Simulation summary

At the r2SCAN level, monoclinic ZrTiVSe₆ in Cm (remark: doubtful: it includes the strain energy of another functional's geometry) shows a ΔHf of -1.2 eV atom⁻¹.

According to MACE-MPA-0 (machine-learned potential), rhombohedral Sc₄RuCo₂Zn in R3̄m has a lowest Γ-point phonon frequency excluding acoustic modes (imaginary reported as negative) of 88.12 cm-1.

According to PBEsol, tetragonal ordered Cs₀.₅Rb₀.₅CaBi in P4mm has a Hill shear modulus of 8.95 GPa, a polycrystalline Young's modulus (Hill) of 22.89 GPa, a second-order elastic constant C11 of 35.14 GPa, a second-order elastic constant C12 of 5.45 GPa and a second-order elastic constant C13 of 11.88 GPa.

According to r2SCAN, monoclinic KAuCdSe₂ in P2/c has a calculated electronic band gap of 2.1 eV.

According to PBEsol+DMFT, trigonal BaCuTeO₆ in P312 has a maximum long-time d-shell magnetic moment in the paramagnetic phase of 0.244 μ_B, a largest equal-time local magnetic moment of any d shell of 0.976 μ_B and a mass enhancement m*/m of 1.256.

According to r2SCAN, Ba2Cu2PBiO in Cm has a crystal density of 6.365 g cm⁻³, a mean nearest-neighbour distance of 2.337 angstrom, a unit-cell parameter a of 13.38 angstrom, a lattice parameter b of 3.984 angstrom, a unit-cell edge length c of 7.539 angstrom and a conventional unit-cell parameter β of 121.4 °.

According to r2SCAN, tetragonal BeCd₃S₄ in I4̄2m (+1% uniaxial strain along [110]) has a me* of 0.20 m0.

According to HSE06, orthorhombic ordered Mg₀.₂₅Hg₀.₂₅Zn₀.₅Te in Fmm2 has a unit-cell parameter a of 8.904 angstrom, a lattice parameter b of 8.906 angstrom, a unit-cell edge length c of 12.78 angstrom, a crystal density of 5.678 g cm⁻³ and a mean nearest-neighbour distance of 2.710 angstrom.

At the HSE06 level, cubic vanadium (V) in Im3̄m (+0.75% uniaxial strain along [111]) shows an electronic density of states near the Fermi level (within about 0.2 eV) of 1.304 states/eV per atom, a mean Fermi velocity ⟨vF⟩ of 5.278 10⁵ m/s, an energy difference ΔE with respect to the unstrained lattice of -0.321 meV/atom and a uniaxial stress σ (positive in tension) of -0.621 GPa.

At the r2SCAN level, Au3Cu3Ga2 in Pmmm shows a θD from elastic constants of 170.5 K.

According to PBEsol, TiPd2Co in P4/mmm has a bulk modulus of 208 GPa.

According to PET-OMat-S (machine-learned potential), Sc2Hf2CoIrCu2 in P-4m2 (+4.5% biaxial strain in the (100) plane) has a V/N of 17 Å^3/atom.